Simulation summary

At the r2SCAN meta-GGA level, monoclinic Na$_{3}$BiSnO$_{5}$ (space group C2/m) shows a ρ$_{calc}$ of 5.84 g cm⁻³, an energy relative to competing phases of 40 meV per atom and a crystal binding energy relative to isolated atoms of 4.00 eV/atom.

According to r2SCAN+rVV10, NdPbSb2 (space group Pmmn) (no spin) has a ρ$_{calc}$ of 8.00 g cm⁻³ and an electronic density of states at the Fermi level N(E$_{F}$) of 0.25 per eV per atom.

According to r2SCAN meta-GGA, Ge2O3 (space group R-3) has a ρ$_{calc}$ of 4.62 g cm⁻³ and a crystal binding energy relative to isolated atoms of 4.81 eV/atom.

According to r2SCAN meta-GGA, cubic NaPF$_{6}$ (space group Fm$\bar{3}$m) has a ρ$_{calc}$ of 2.39 g cm⁻³, an energy relative to competing phases of 8 meV per atom and a crystal binding energy relative to isolated atoms of 4.17 eV/atom. In experiments on NaPF6 (Fm-3m), the density is 2.369 g/cm³ (298 K).

According to DFT (PBE), orthorhombic LaScTa2N5 (space group Cmcm) has a ρ$_{calc}$ of 9.15 g cm⁻³, an energy relative to competing phases of 13 meV per atom, a crystal binding energy relative to isolated atoms of 7.06 eV/atom and an electronic density of states at the Fermi level N(E$_{F}$) of 0.23 per eV per atom.

According to r2SCAN+U, orthorhombic Y$_{3}$Mn$_{2}$As$_{2}$F$_{7}$ (space group Immm) has a ρ$_{calc}$ of 4.36 g cm⁻³.

At the DFT (PBE) level, Ta3MoB4 (space group Pmm2) shows a ρ$_{calc}$ of 12.74 g cm⁻³, an energy relative to competing phases of 3 meV per atom, a crystal binding energy relative to isolated atoms of 7.71 eV/atom and an electronic density of states at the Fermi level N(E$_{F}$) of 0.34 per eV per atom.

At the DFT (PBE) level, WC-type CrC (space group P$\bar{6}$m2) shows a ρ$_{calc}$ of 6.42 g cm⁻³, a crystal binding energy relative to isolated atoms of 6.02 eV/atom and an electronic density of states at the Fermi level N(E$_{F}$) of 0.33 per eV per atom.